1. amorphous InGaZnO₄ with a low mass density of 5.53 g cm⁻³, Ga atom (bonded to 4 O; 3.74 Å from the defect) at an O vacancy holding one H (charge +1; as H on metal; the missing O was bonded to 1 In, 1 Ga and 1 Zn; nearest metals Ga at 1.7 Å, Zn at 2.0 Å, In at 2.3 Å, Ga at 2.8 Å and Ga at 3.3 Å): LAK on r2SCAN geometries (remark: such values missed their lab check; a learned potential made the glass; includes a lasting rearrangement of the glass) quadrupole interaction constant C_Q of the ⁷¹Ga nucleus 18.5 MHz
2. Ga₂O₃ in the amorphous state, Ga atom (bonded to 5 O; 2.50 Å from the defect) at interstitial H (charge +1; as a hydroxyl; nearest metals Ga at 2.5 Å, Ga at 2.6 Å, Ga at 2.6 Å, Ga at 3.2 Å and Ga at 3.3 Å): LAK on r2SCAN geometries (remark: such values missed their lab check; a learned potential made the glass; the sign means little, as η is near 1) quadrupole interaction constant C_Q of the ⁷¹Ga nucleus -10.3 MHz